formula, system, functional, remark, ¹⁷O NMR quadrupolar coupling parameter C_Q [MHz]
amorphous InGaZnO4 of low density (4.75 g/cm³), "O atom (bonded to 2 In, 1 Ga and 1 Zn at 1.89 to 2.23 Å), defect-free, quenched sample 8", r2SCAN with semicore states, such values missed their lab check; a learned potential made the glass, -1.51